Computed values

Compound, System, Method, Remark, "Minimum segregation energy over all sites, relative to a substitutional site in bulk CoSi (negative if bound) [eV]"
Sb substituting for Si at the coincidence interface of B20 CoSi(001) with N-terminated TiN(111), "one solute atom per 1.15 nm², matched at 6:15 surface cells, rotated by 0°, TiN strained by 1.5% and -2.4%", RPBE, "not checked against measurements; an idealized interface, with no sites tried inside the TiN; the host has moments that may be an artifact; the interface was relaxed in a higher electronic state", -1.49